Calculated properties

Calculations on intermetallic RhRuAl2 (space group Fm-3m, #225) (on the lattice of RhCoAl2) with r2SCAN+rVV10 yield a computed E_gap of 0.00 eV.
Calculations on lead zinc sulfide (PbZn3S4) (space group I-42m, #121) with DFT-HSE06 yield a computed E_gap of 2.16 eV.
Calculations on mercury zinc sulfide (HgZn3S4) (space group R3m, #160) with DFT-HSE06 yield a computed E_gap of 1.88 eV.
Calculations on As1 Ba2 O6 Sc1 (space group Fm-3m, #225) with WC yield a computed E_gap of 2.83 eV.